Task: estimate the DFT-r2SCAN result for Au on the Hf site in ordered Hf0.5Zr0.5O2 in Pc, no. 7 (net magnetization 1 μB (q = -4), 0 μB (q = -5), metastable geometry for q = -4) (remark: one charge is never the lowest (negative U); it has rearranged away from the named sites; an unsure charge correction; such energies were too low in their lab check).
Answer: Eem^vert (e⁻ capture, initial q = -4) 0.59 eV and vertical photoionization energy for electron emission from charge state -5 2.65 eV

Q: What does HISS give for Ti on the Si site next to Be on the Si site in 4H-SiC (at the h site of Si and the k site of Si, spin moment 2 μB in charge state 0 and 1 μB in charge state -1) (remark: the spin is unsure; such values missed their lab check)?
A: The Eem^vert (e⁻ capture, initial q = 0) is 2.36 eV, the vertical photoionization energy for electron emission from charge state -1 is 3.56 eV, the vertical emission energy for recombination of a valence band hole with the defect in charge state -1 is 0.12 eV and the vertical photoionization energy for hole emission from charge state 0 is 1.32 eV.

Task: estimate the DD-r²SCAN result for In on the Hf site in HfO2 in Pca2_1, no. 29 (M_tot = 2 μ_B at q = +1, M_tot = 1 μ_B at q = 0) (remark: the same atoms are lower as another defect; such values missed their lab check).
Answer: Eem^vert (e⁻ capture, initial q = +1) 4.57 eV and vertical photoionization energy for hole emission from charge state +1 2.30 eV

Q: What does DFT-r2SCAN give for Re on the Al site in sapphire (Al2O3) (M_tot = 2 μ_B at q = 0, M_tot = 1 μ_B at q = -1) (remark: a lower electronic state was found; such energies were too low in their lab check)?
A: The Eem^vert (e⁻ capture, initial q = 0) is 0.72 eV, the vertical photoionization energy for electron emission from charge state -1 is 3.00 eV, the vertical emission energy for recombination of a valence band hole with the defect in charge state -1 is 4.15 eV and the vertical photoionization energy for hole emission from charge state 0 is 6.43 eV.

Task: estimate the DFT-r2SCAN result for Ti on Ga's site in beta-Ga2O3 in C2/m (on the Ga site with 6 O neighbours at a mean 2.00 Å, net spin 0 μB at charge +1 and 1 μB at charge 0) (remark: the host also self-traps holes; such energies were too low in their lab check).
Answer: vertical emission energy for recombination of a valence band hole with the defect in charge state 0 2.03 eV

Task: estimate the HISS result for Sn on the Si site next to Ge on the Si site in alpha-quartz SiO2 in P3_221, no. 154 (M_tot = 1 μ_B at q = -1, M_tot = 0 μ_B at q = -2) (remark: the same atoms are lower as another defect; such values missed their lab check).
Answer: Eem^vert (e⁻ capture, initial q = -1) 0.08 eV, vertical photoionization energy for electron emission from charge state -2 3.30 eV, vertical emission energy for recombination of a valence band hole with the defect in charge state -2 5.67 eV and vertical photoionization energy for hole emission from charge state -1 8.89 eV

Task: estimate the DFT-r2SCAN result for a Zn vacancy next to Mg on the Zn site in InGaZnO4 in P2/m, no. 10 (no cation disorder, net spin moment per supercell 1 μB in charge state +1 and 0 μB in charge state 0) (remark: one charge is never the lowest (negative U); the spin is unsure; such energies were too low in their lab check).
Answer: Eem^vert (e⁻ capture, initial q = +1) 0.17 eV and vertical photoionization energy for hole emission from charge state +1 1.62 eV

Task: estimate the HISS result for C on the O site in monoclinic ZrO2 (3-fold Zr-coordinated O site, mean distance 2.09 Å, total magnetic moment 1 μB for q = +5 and 0 μB for q = +4, metastable configuration for q = +4) (remark: it has rearranged away from the named sites; one charge is never the lowest (negative U); the host also self-traps holes; such values missed their lab check).
Answer: vertical emission energy for recombination of a valence band hole with the defect in charge state +4 1.36 eV and vertical photoionization energy for hole emission from charge state +5 5.13 eV

Q: What does DFT-HSE06 give for C on the La site in A-type La2O3 (net magnetization 0 μB (q = -1), 1 μB (q = -2), metastable geometry for q = -1) (remark: it has rearranged away from the named sites; one charge is never the lowest (negative U); the same atoms are lower as another defect; the host also self-traps holes; such energies were too low in their lab check)?
A: The vertical emission energy for recombination of a valence band hole with the defect in charge state -2 is 3.04 eV.

Task: estimate the HISS result for a Ti vacancy in rutile TiO2 (net magnetization 0 μB (q = -2), 1 μB (q = -3), metastable geometry for q = -3) (remark: one charge is never the lowest (negative U); depends on the cell's size; the host also self-traps holes; such values missed their lab check).
Answer: vertical emission energy for recombination of a valence band hole with the defect in charge state -3 2.22 eV

Q: What does DFT-r2SCAN give for interstitial Al in wurtzite AlN in P63mc (net spin 1 μB at charge +2 and 0 μB at charge +1) (remark: one charge is never the lowest (negative U); such energies were too low in their lab check)?
A: The Eem^vert (e⁻ capture, initial q = +2) is 0.66 eV, the vertical photoionization energy for electron emission from charge state +1 is 3.14 eV, the vertical emission energy for recombination of a valence band hole with the defect in charge state +1 is 1.77 eV and the vertical photoionization energy for hole emission from charge state +2 is 4.24 eV.